Simulation summary

GGA-PBEsol run on diffusion of the pair of substitutional S and a vacancy on Si sites along the Σ3 (112)[1-10] symmetric tilt grain boundary in fluorite CoSi2 (remark: not checked against measurements) finished: segregation energy from the same defect in bulk CoSi2 (negative if bound) = -0.93 eV